First-principles data

| formula | space group | method | net spin moment [Bohr magnetons per atom] |
|---|---|---|---|
| monoclinic rubidium iron oxide Rb3FeO3 | C2/m | r²SCAN+U | 0.00 |